DFT results

MnBi2S4 in R-3m by TPSS => CBM effective mass 0.25 m_0
Sn3PtSe8 in C2/m by HSE06@PBE => calculated energy gap 0.88 eV
Sc2InAlN4 in Pmmm, 5 GPa by HSE06 => calculated smallest valence-to-conduction band gap at the same k-point 1.986 eV
Ca2RuO4 in Cmce by MACE-MPA-0 (machine-learned potential) => ΔH_f -2.26 eV atom⁻¹
Ta6NbC7 in Immm, -2% biaxial strain parallel to (010) by r²SCAN => lattice parameter a 3.091 Å, lattice constant b 4.496 Å, c 21.66 Å, theoretical density 13.93 g/cm3, average nearest-neighbour interatomic distance 2.183 Å, shortest Ta–neighbor distance in the first coordination shell 2.176 Å
SrAl2TiO6 in R32 by SevenNet-0 (machine-learned potential) (remark: without LO-TO splitting) => highest phonon wavenumber at q = 0 (without LO–TO splitting) 827 cm^-1
MgCdS2 in R-3m, +1.5% biaxial strain parallel to (0001) by LDA => hole effective mass (harmonic mean over directions) 0.664 m_0, E_strain 3.891 meV/atom, average of the two in-plane principal stresses (tension taken as positive) 2.221 GPa
Ti3Nb2N5 in R-3m, +1.6% biaxial strain parallel to (10-10) by PBE => density of states within about 0.2 eV of the Fermi energy 0.421 states/eV per atom